DFT results

clean amorphous InGaZnO₄, surface Ga atom (bonded to 3 O, and to F of the adsorbate; 1.6 Å below the adsorbate-free surface's top heavy atom) beside reacted F2 (split into F (on Ga and Zn) and F (on Zn)), coverage 0.86 per nm² | r2SCAN ΔSCF on r2SCAN+rVV10 geometries (remark: its lab check passed, but had no case like this; one small patch, and a learned potential made the glass; its calibration, in a metal, may not carry over; other products may be lower) | Ga 2p3/2 BE (vs. E_vac of the adsorbate-free surface, one-point calibration to experiment): 1123.03 eV